Simulation summary

* reaction CH2C* + O* → CHC* + OH* on the Rh(100) surface: rev-vdW-DF2 C-H distance in the transition state (breaking bond) 1.30 Å, H-O distance in the transition state (forming bond) 1.42 Å, magnitude of the transition state's imaginary frequency (rigid slab) 1167 cm-1, net Bader charge on the adsorbate in the transition state -1.08 e, zero-point correction to the forward barrier -0.16 eV
* loss of one H atom from adsorbed CH3CHCH2 to the Ir(100) surface, leaving CH3CHCH* and H*: rev-vdW-DF2 C-H distance in the transition state (breaking bond) 1.50 Å, magnitude of the transition state's imaginary frequency (rigid slab) 749 cm-1, net Bader charge on the adsorbate in the transition state -0.08 e, zero-point correction to the forward barrier -0.13 eV
* *CH3CH2OH → *CH3CHOH + *H on CH2CHCH2*-precovered Mo(110), 2.7 CH2CHCH2* nm⁻², surface cell area 1.12 nm²: rev-vdW-DF2 C-H distance in the transition state (breaking bond) 1.48 Å, magnitude of the transition state's imaginary frequency (rigid slab) 1068 cm-1, net Bader charge on the adsorbate in the transition state -0.39 e, zero-point correction to the forward barrier -0.18 eV